| Crystal | Case | Functional | QTAIM charge of the Si atom with the defect in the +4 charge state [e] | QTAIM charge of the Si atom with the defect in the +2 charge state [e] | QTAIM charge of the Si atom with the defect in the 0 charge state [e] | QTAIM charge of the Si atom with the defect in the -2 charge state [e] |
|---|---|---|---|---|---|---|
| orthorhombic Sb2Se3 | Si atom occupying a Se lattice site, Wyckoff 4c, CN = 3 (Sb), d_avg = 2.87 Å | r2SCAN+rVV10 | 1.47 | 0.82 | 0.27 | -0.21 |